Calculations on MnHg7S8 (space group Fmm2) (close pair) with r2SCAN+rVV10 yield a total spin moment per cell of 9.926 Bohr magnetons, a largest on-site spin moment of 4.314 Bohr magnetons and a pair interaction energy E_int (negative values indicate attraction) of 0.019 eV.
Calculations on Ti5Ru4Ga (space group P4/mmm) with HSE06 yield a computed bandgap energy of 0.00 eV.